DFT results

Task: estimate the optB88-vdW//rev-vdW-DF2 result for PF* + * → F* + P* on Si-terminated Mo3Si(110), with * a surface site (remark: not checked against measurements).
Answer: energy change of the surface reaction, each species adsorbed on its own -1.27 eV

Q: What does r²SCAN+rVV10//rev-vdW-DF2 give for the reaction Mo(N(CH3)2)2* + H* → Mo(N(CH3)2)* + HN(CH3)2* on Mo(110) (remark: this method puts whole depositions too far uphill)?
A: The energy change of the surface reaction, each species adsorbed on its own is 1.41 eV.

Task: estimate the r²SCAN+rVV10//rev-vdW-DF2 result for the reaction cyclo[CCCHCHCHCH]* → cyclo[CCCCHCHCH]* + H* on Al-terminated Al3Ti(110) (remark: not checked against measurements).
Answer: energy change of the surface reaction, each species adsorbed on its own 0.51 eV

Q: What does optB88-vdW//r²SCAN+rVV10 give for the reaction O-H* + AlMe2(OiPr) → O-AlMe2* + iPrOH (AlMe2(OiPr) = isopropoxodimethylaluminium) on methylated amorphous SiO2 with 2.8 × 10¹⁴ Si-CH3/cm² and 1.4 × 10¹⁴ OH/cm² (SiOCH model) (A = 1.45 nm² per cell) (remark: not checked against measurements; one patch of a glass that a learned potential made; the slab may have a lower form)?
A: The reaction energy from the separated reactants to the adsorbed products is -2.13 eV, the reaction energy to the fully separated products, referenced to the separated reactants is -0.62 eV and the ΔE_des (gaseous product) is 1.51 eV.

Task: estimate the rev-vdW-DF2//r²SCAN+rVV10 result for the reaction O-H* + MoCp2H2 → O-MoH2(C5H5)* + CpH (MoCp2H2 = bis(cyclopentadienyl)dihydridomolybdenum) on TiN(111) + 1 ML O (next-layer N sites) + 1/3 ML H (on O) (A = 0.93 nm² per cell) (remark: not checked against measurements).
Answer: reaction energy to the fully separated products, referenced to the separated reactants 0.56 eV

Task: estimate the rev-vdW-DF2 result for the H-elimination step cyclo[CCCH2CHCHCHCH2CH]* → cyclo[CCCH2CHCHCCH2CH]* + H* on an Rh(111) slab (remark: not checked against measurements).
Answer: energy change of the surface reaction, each species adsorbed on its own -0.08 eV

Q: What does r²SCAN+rVV10 give for the etch step (*Si)2(*SiH)GeH + F2(g) → (*Si)2GeHF + *SiHF (F2 breaking the Ge-Si dimer bond) on Si0.5Ge0.5(100)-(2×1), with one H on each dimer atom (at a site where one Ge atom starts bonded to H at 1.54, Si at 2.40, Si at 2.41, Si at 2.44 Å, 1.22 nm² cell) (remark: not checked against measurements; one random arrangement of the alloy)?
A: The reaction energy relative to the separated reactants is -7.08 eV and the energy change of reaction from isolated reactants to product, best site found is -7.23 eV.

Task: estimate the optB88-vdW//rev-vdW-DF2 result for W–ligand bond scission on W(110) (W(N(CH3)2)2* → W(N(CH3)2)* + N(CH3)2*) (remark: this method puts whole depositions too far uphill).
Answer: energy change of the surface reaction, each species adsorbed on its own 0.90 eV

Q: What does RPBE//rev-vdW-DF2 give for the splitting of surface-bound SiOC(CH3)(CHC(CH3)(O)) into surface-bound acac and one Si adatom on the (111) face of Ir (acac: acetylacetonate) (remark: not checked against measurements)?
A: The energy change of the surface reaction, each species adsorbed on its own is 0.18 eV.

Task: estimate the r²SCAN+rVV10 result for the reaction Ru(dmbd)(CO)3 → Ru(dmbd)(CO)2* + CO* (Ru(dmbd)(CO)3 = tricarbonyl(2,3-dimethylbutadiene)ruthenium) on Ru(0001) with O adatoms occupying 25% of the hcp hollow sites in a (2×2) array (A = 1.01 nm² per cell) (remark: not checked against measurements).
Answer: reaction energy from the separated reactants to the adsorbed products -3.82 eV

Q: What does RPBE//r²SCAN+rVV10 give for the reaction SiCl2(g) → SiCl2* (addition to dangling bonds; one Si atom bonds to the bare site) at a bare Si atom at a step's edge on otherwise H-terminated 4H-SiC(000-1) with bilayer steps (with an H-terminated Si neighbour, 2.62 nm² supercell) (remark: not checked against measurements)?
A: The reaction energy from separated reactants to product is -1.03 eV.

Q: What does ωB97M-V//r²SCAN+rVV10 give for the etch step *TiF2 + HCl(g) → *TiF2-Cl + H (on 1 O) (HCl splitting its H-Cl bond) on fluorine-covered rutile TiO2(110) slab with 5.2 atop and 5.2 bridge-site F atoms per nm² (initial bonds (Å) of one Ti at the site: O 1.86, O 1.90, O 1.90, O 2.02, F 1.97, F 1.97, cell area (nm²): 1.15) (remark: not checked against measurements; a surface atom is also pulled from its site; sensitive to the slab's thickness; the surface is metastable, as it has a lower form)?
A: The reaction energy relative to the separated reactants is 0.85 eV.

Q: What does optB88-vdW//rev-vdW-DF2 give for the formation of Ni* and cyclo[C(CHCH3)CHCHCHCH]* from Ni(cyclo[C(CHCH3)CHCHCHCH])* on the NiSi2(111) surface terminated by Si atoms (remark: this method puts whole depositions too far uphill; a bond is so stretched that an adsorbate may be little more than its pieces)?
A: The energy change of the surface reaction, each species adsorbed on its own is 0.06 eV.

Task: estimate the r²SCAN+rVV10//rev-vdW-DF2 result for the reaction SiH4* + F* → SiH3* + HF* on Si-terminated PtSi(011) (axes b < a < c) (remark: not checked against measurements).
Answer: energy change of the surface reaction, each species adsorbed on its own 0.97 eV

Q: What does rev-vdW-DF2//r²SCAN+rVV10 give for the reaction N-H* + Mo(NtBu)2(NMe2)2 → N-Mo(NtBu)2(NMe2)* + HNMe2 (Mo(NtBu)2(NMe2)2 = bis(tert-butylimido)bis(dimethylamido)molybdenum) on AlN(0001) with 75% of the surface Al atoms bearing NH2 and 25% bearing NH3 (A = 1.00 nm² per cell) (remark: not checked against measurements; the gaseous product is hardly bound there; the polar slab has an unscreened field)?
A: The reaction energy from the separated reactants to the adsorbed products is 0.46 eV.

Q: What does rev-vdW-DF2 give for splitting of chemisorbed CH3NH2 into adsorbed CH3NH and a hydrogen adatom on Al-terminated RuAl(100) (remark: not checked against measurements; the program warned about an electronic state)?
A: The energy change of the surface reaction, each species adsorbed on its own is -0.27 eV.

Q: What does rev-vdW-DF2 give for the reaction CH2CHCH* → CHCHCH* + H* on Cu(111) (remark: not checked against measurements)?
A: The energy change of the surface reaction, each species adsorbed on its own is 0.44 eV.

Task: estimate the r²SCAN+rVV10//rev-vdW-DF2 result for the conversion of adsorbed Ta(CH3)3Cl2 and adsorbed AlI3 into adsorbed Ta(CH3)3Cl and adsorbed AlClI3 on Al-terminated Al3Ta(110) (remark: this method puts whole depositions too far uphill; an adsorbed state has a lower form, perhaps behind a barrier; a bond is so stretched that an adsorbate may be little more than its pieces).
Answer: energy change of the surface reaction, each species adsorbed on its own -1.18 eV

Q: What does rev-vdW-DF2 give for the reaction cyclo[CH2CH2CH2CH2CH]* → cyclo[CH2CH2CH2CHCH]* + H* on Si-terminated hexagonal MoSi2(10-11) (remark: not checked against measurements)?
A: The energy change of the surface reaction, each species adsorbed on its own is -0.23 eV.

Task: estimate the optB88-vdW//rev-vdW-DF2 result for the reaction Al(N(CH3)2)Cl2* → AlCl2* + N(CH3)2* on Al-terminated θ-CuAl2(001) (remark: this method puts whole depositions too far uphill).
Answer: energy change of the surface reaction, each species adsorbed on its own 0.51 eV

Task: estimate the rev-vdW-DF2//r²SCAN+rVV10 result for the reaction O-[C3H9Si]* + MoCl5 → O-MoCl4* + [C3H9Si]Cl at a full inhibitor layer of (dimethylamino)trimethylsilane (bound by SiMe3(NMe2) + H* → SiC3H9* + C2H7N; 2.8 per nm²), less one molecule per cell, on Cu2O(100) surface bearing 5.6 bridging OH groups per nm², representing the native oxide of copper (A = 1.43 nm² per cell) (remark: not checked against measurements; other bonds change too).
Answer: reaction energy from the separated reactants to the adsorbed products -1.06 eV and reaction energy to the fully separated products, referenced to the separated reactants -0.64 eV

Task: estimate the optB88-vdW//rev-vdW-DF2 result for CCHCHCHC* decomposition to CHCHC* + CHC* on an Al-terminated γ-TiAl(110) slab (remark: not checked against measurements).
Answer: energy change of the surface reaction, each species adsorbed on its own 0.50 eV

Task: estimate the r²SCAN+rVV10//rev-vdW-DF2 result for the reaction CHOH* → COH* + H* on Al/Sc-terminated Al3Sc(111) (remark: not checked against measurements).
Answer: energy change of the surface reaction, each species adsorbed on its own 0.63 eV

Q: What does r²SCAN+rVV10 give for the reaction B-N + NH3 → B-NH2 + H-N of one molecule with one B-N bond in amorphous sp²-bonded BN (mean over 3 typical bonds) (remark: this method missed its lab check on reaction energies; the glass is a bond-switching model; at some sites the attacked bond doesn't fully break)?
A: The overall reaction energy from the free gas molecule and guest-free glass to the product (negative if downhill) is 0.00 eV.

Task: estimate the r²SCAN+rVV10 result for the reaction Cl* + H* → HCl(g) (recombinative desorption) at the two atoms of one dimer (Si-Cl and Si-H) on otherwise H-covered Si(001)-2×1, with one P atom just under the site (2.36 nm² cell) (remark: not checked against measurements).
Answer: reaction energy including product desorption 2.17 eV, ΔE_rxn (adsorbed products, before desorption) 1.97 eV and desorption energy of the volatile product 0.19 eV

Q: What does r²SCAN+rVV10 give for the reaction Si-F + H2O → Si-OH + HF of one molecule with one Si-F bond in fluorosilicate glass (SiOF) with 7% F (modelled as Si36F8O68) (at one 1.58 Å bond picked as typical, with the attacked Si bonded to F at 1.58, O at 1.60, O at 1.61 and O at 1.61 Å, and the leaving F to 1 Si) (remark: this method missed its lab check on reaction energies; the glass is a bond-switching model)?
A: The energy of reaction (referenced to the free gas and pristine glass, with the byproduct desorbed to the gas phase, negative when favorable) is 0.29 eV.

Q: What does optB88-vdW//rev-vdW-DF2 give for the reaction Rh(Me-amd)(CO)* → Rh(CO)* + Me-amd* on Al/Rh-terminated RhAl(110) (Me-amd: N,N'-dimethylacetamidinate) (remark: this method puts whole depositions too far uphill)?
A: The energy change of the surface reaction, each species adsorbed on its own is 0.28 eV.

Q: What does r²SCAN+rVV10 give for the etch step *In + *PH2 + HF(g) → *In-F + PH3(g) (HF turning PH2 into PH3; once the site has reacted with 1 HF) on InP(100)-(2×2), ending in P dimers with one H each (1.39 nm² cell) (remark: not checked against measurements; other bonds change too)?
A: The most favorable ΔE_r among the sites examined, with reactants and products both at infinite separation is 1.50 eV.

Task: estimate the rev-vdW-DF2//r²SCAN+rVV10 result for the reaction O-H* + O-SiHCl2* → (O)2SiHCl* + HCl (later ligand exchange; following O-H* + SiHCl3 → O-SiHCl2* + HCl; the grafted Si is bonded to one O of the surface) on α-Al2O3(0001), hydroxylated, 15.3 bridging OH groups/nm² (A = 1.37 nm² per surface cell) (remark: not checked against measurements).
Answer: reaction energy including product desorption 0.55 eV, ΔE_rxn (adsorbed products, before desorption) 0.26 eV and desorption energy of the volatile product 0.29 eV

Task: estimate the optB88-vdW//rev-vdW-DF2 result for the bond scission of adsorbed CH3N(C)CH3 that gives CH3N(C)CH2* and H* on cobalt (0001) (remark: not checked against measurements).
Answer: energy change of the surface reaction, each species adsorbed on its own 0.55 eV

Q: What does RPBE//r²SCAN+rVV10 give for the reaction CH3* + H* → CH4(g) (recombinative desorption) at the two atoms of one dimer (Ge-CH3 and Ge-H) on (001)-(2×1) surface of Ge, clean away from the reaction site (A = 2.56 nm² per surface cell) (remark: not checked against measurements)?
A: The reaction energy including product desorption is 0.21 eV, the ΔE_rxn (adsorbed products, before desorption) is 0.52 eV and the desorption energy of the volatile product is -0.32 eV.

Q: What does rev-vdW-DF2 give for Ta(CH3)2(NH3)Cl2* + CH3* formation from Ta(CH3)3(NH3)Cl2* on the (10-11) plane of ε-TaN with a terminating N layer (remark: this method puts whole depositions too far uphill)?
A: The energy change of the surface reaction, each species adsorbed on its own is -1.29 eV.